formula; system; theory; net restoring force F acting on the recoiling SiHO at 8.19 fs [eV/Å]; net restoring force F acting on the recoiling SiHO at 17.11 fs [eV/Å]; net restoring force F acting on the recoiling SiHO at 29.11 fs [eV/Å]; net restoring force F acting on the recoiling SiHO at 42.61 fs [eV/Å]; net restoring force F acting on the recoiling SiHO at 57.61 fs [eV/Å]; net restoring force F acting on the recoiling SiHO at 74.11 fs [eV/Å]
Si0.5Ge0.5(100)-(2×1), with one H on each dimer atom, then modified (added O: 1.6 per nm²); recoil ejection of SiHO from the surface, kick along the outward normal to the group SiHO as a whole with ligands that it shared with its neighbours, which has 2 Si-Ge and 1 O-Si bonds to the surface and whose Si lies 1.36 Å below the highest atom, 1.22 nm² cell at 0 K, one trajectory after a recoil of 10.34 eV; r²SCAN molecular dynamics; 5.28; 5.17; 2.87; 1.34; 1.24; 0.81